Calculated properties

DFT-PBE run on ordered W0.5Mo0.5O3, ultrathin sheet, in-plane ε_xx = ε_yy = +1% (remark: doubtful) finished: electron affinity = 8.57 eV
PBE0@PBE run on Bi2S3 (bismuth sulfide), ultrathin sheet, in-plane ε_xx = ε_yy = +2% finished: electron affinity = 5.10 eV
PBE+SOC run on ordered MoTe1.5S0.5, ultrathin sheet (remark: doubtful) finished: electron affinity = 4.09 eV
DFT-PBEsol run on InBiSe3, ultrathin sheet (remark: doubtful) finished: electron affinity = 4.64 eV
DFT-PBE run on GeBi2Te4, sheet finished: electron affinity = 4.13 eV
DFT-PBE run on Sn2Ge2Se5S3, ultrathin sheet, in-plane ε_xx = ε_yy = -1.2% (remark: doubtful) finished: electron affinity = 5.34 eV
HSEsol run on ordered W0.5Mo0.5S2, ultrathin sheet finished: electron affinity = 4.09 eV
DFT-PBEsol run on WPCl, sheet, +2% biaxial strain in its plane (remark: doubtful) finished: electron affinity = 5.53 eV
DFT-PBEsol run on SbI3 (antimony triiodide), ultrathin sheet finished: electron affinity = 3.92 eV
HSE06@PBE run on WRe2S3Se3, sheet, +2% biaxial strain in its plane (remark: doubtful) finished: electron affinity = 4.01 eV
DFT-PBEsol run on PbBrI, ultrathin sheet (remark: doubtful) finished: electron affinity = 4.12 eV
DFT-HSE06 run on Li4OI2, ultrathin sheet finished: electron affinity = 1.26 eV
RPBE run on Pt3SSe5, sheet (remark: doubtful) finished: electron affinity = 4.36 eV
DFT-PBEsol run on Ge2SSe, sheet, +2% biaxial strain in its plane finished: electron affinity = 3.51 eV
WC run on ordered GaSe0.5S0.5, ultrathin sheet (remark: doubtful) finished: electron affinity = 3.97 eV
DFT (LDA) run on ordered Mg0.5Cd0.5Cl2, ultrathin sheet, uniaxial ΔL/L_0 = +4% along the in-plane direction orthogonal to a shortest lattice vector finished: electron affinity = 4.17 eV
r2SCAN+rVV10 run on MoSe2, sheet finished: electron affinity = 4.02 eV
optB86b-vdW run on ordered MoS0.5Se1.5, ultrathin sheet, in-plane ε_xx = ε_yy = -1.6% (remark: doubtful) finished: electron affinity = 4.16 eV
DFT (LDA) run on BiSbSe3, sheet, +1% biaxial strain in its plane finished: electron affinity = 5.20 eV
DFT-PBE run on PbSn3O4, ultrathin sheet, uniaxial ΔL/L_0 = -1.6% along the in-plane direction orthogonal to a shortest lattice vector (remark: doubtful) finished: electron affinity = 2.64 eV
DFT-PBE run on MoWSe3Te, ultrathin sheet (remark: doubtful) finished: electron affinity = 3.97 eV
DFT (LDA) run on SnBiSbSe4, sheet (remark: doubtful) finished: electron affinity = 5.21 eV
DFT-PBEsol run on SnS2, sheet, -0.8% uniaxial strain along a shortest lattice vector finished: electron affinity = 5.22 eV
WC run on PbSeO3 (lead selenite), ultrathin sheet, in-plane ε_xx = ε_yy = -1.5% finished: electron affinity = 2.19 eV
DFT-PBEsol run on Al4TeSe2S, ultrathin sheet, uniaxial ΔL/L_0 = +4% along the in-plane direction orthogonal to a shortest lattice vector (remark: doubtful) finished: electron affinity = 3.99 eV
DFT-PBE run on TiZrS2Se2, ultrathin sheet, uniaxial ΔL/L_0 = +0.5% along the in-plane direction orthogonal to a shortest lattice vector finished: electron affinity = 5.52 eV
DFT-PBE run on ordered In0.75Ga0.25Te, ultrathin sheet, in-plane ε_xx = ε_yy = -1.5% (remark: doubtful) finished: electron affinity = 4.00 eV
revPBE run on Ga2Bi2SeS3Te2, ultrathin sheet (remark: doubtful) finished: electron affinity = 4.81 eV
MS2 run on PtSSe, ultrathin sheet, in-plane ε_xx = ε_yy = +1% (remark: doubtful) finished: electron affinity = 4.81 eV
DFT-r2SCAN run on PdTe2, sheet, +2% biaxial strain in its plane finished: electron affinity = 4.05 eV
DFT-r2SCAN run on In2SbAsSe3Te3, ultrathin sheet (remark: doubtful) finished: electron affinity = 4.91 eV
DFT-PBEsol run on GaS (gallium(II) sulfide), ultrathin sheet finished: electron affinity = 3.76 eV